{"compound": "MgCuSn", "space_group": "F-43m", "method": "a learned potential, on slabs that it relaxed and DFT didn't", "mean surface energy of the equilibrium shape, from slabs that a learned potential relaxed and DFT didn't [J/m²]": 1.13, "share of the equilibrium shape on its main form of face, from slabs that a learned potential relaxed and DFT didn't [%]": 33, "flatness of the equilibrium shape, from slabs that a learned potential relaxed and DFT didn't": 1, "elongation of the equilibrium shape, from slabs that a learned potential relaxed and DFT didn't": 1, "sphericity of the equilibrium shape, from slabs that a learned potential relaxed and DFT didn't": 0.97}
{"compound": "trigonal Cd3Sc3CN", "space_group": "P3m1", "method": "a learned potential, on slabs that it relaxed and DFT didn't", "mean surface energy of the equilibrium shape, from slabs that a learned potential relaxed and DFT didn't [J/m²]": 1.12, "share of the equilibrium shape on its main form of face, from slabs that a learned potential relaxed and DFT didn't [%]": 38, "flatness of the equilibrium shape, from slabs that a learned potential relaxed and DFT didn't": 1.21, "elongation of the equilibrium shape, from slabs that a learned potential relaxed and DFT didn't": 1, "sphericity of the equilibrium shape, from slabs that a learned potential relaxed and DFT didn't": 0.86}